DFT results

- NbPt8Ga2 in No. 12: r2SCAN mean Nb Bader volume 11.6 Å³, mean Pt Bader volume 17.1 Å³, mean Ga Bader volume 10.2 Å³
- Ba5Y8Zn4O21 in No. 87: r2SCAN mean Ba Bader volume 23.1 Å³, mean Y Bader volume 12.1 Å³, mean Zn Bader volume 9.5 Å³, mean O Bader volume 13.8 Å³
- AgZnCl3 in C2/c: r²SCAN+rVV10 mean Ag Bader volume 19.3 Å³, mean Zn Bader volume 12.7 Å³, mean Cl Bader volume 28.2 Å³
- LiCeSb2 in No. 129: r²SCAN+rVV10 mean Li Bader volume 3.8 Å³, mean Ce Bader volume 22.6 Å³, mean Sb Bader volume 37.6 Å³
- Rh5Ge7 in No. 107: r2SCAN mean Rh Bader volume 17.0 Å³, mean Ge Bader volume 15.6 Å³
- MnIn2CrO6 in No. 1: r²SCAN+U mean Mn Bader volume 8.1 Å³, mean In Bader volume 11.9 Å³, mean Cr Bader volume 7.8 Å³, mean O Bader volume 12.1 Å³
- NaTl2IrF6 in No. 225: r2SCAN mean Na Bader volume 7.5 Å³, mean Tl Bader volume 26.5 Å³, mean Ir Bader volume 13.3 Å³, mean F Bader volume 13.5 Å³
- Rb2NiBr4Cl2 in I4/mmm: r²SCAN+U+rVV10 mean Rb Bader volume 26.1 Å³, mean Ni Bader volume 9.6 Å³, mean Br Bader volume 32.3 Å³, mean Cl Bader volume 28.8 Å³
- BaMg3Zn2 in No. 12: r2SCAN mean Ba Bader volume 31.7 Å³, mean Mg Bader volume 12.2 Å³, mean Zn Bader volume 43.0 Å³
- Zr3IrN in No. 63: r2SCAN mean Zr Bader volume 14.5 Å³, mean Ir Bader volume 28.6 Å³, mean N Bader volume 12.7 Å³
- La6As3P2S in C2/m: r²SCAN+rVV10 mean La Bader volume 22.7 Å³, mean As Bader volume 34.8 Å³, mean P Bader volume 33.1 Å³, mean S Bader volume 30.5 Å³
- ScCuAu4 in No. 123: r2SCAN mean Sc Bader volume 10.1 Å³, mean Cu Bader volume 11.8 Å³, mean Au Bader volume 20.2 Å³
- Ti2NbSi2 in No. 127: r2SCAN mean Ti Bader volume 10.5 Å³, mean Nb Bader volume 17.9 Å³, mean Si Bader volume 18.9 Å³
- BaCaMoF7 in P21/c: r²SCAN+U mean Ba Bader volume 24.5 Å³, mean Ca Bader volume 11.6 Å³, mean Mo Bader volume 12.6 Å³, mean F Bader volume 14.6 Å³
- La3AgMn4O12 in No. 3: r²SCAN+U mean Ag Bader volume 16.7 Å³, mean La Bader volume 16.9 Å³, mean Mn Bader volume 6.9 Å³, mean O Bader volume 11.2 Å³
- CeI2Br6 in No. 15: r²SCAN+rVV10 mean Ce Bader volume 19.2 Å³, mean I Bader volume 42.5 Å³, mean Br Bader volume 39.3 Å³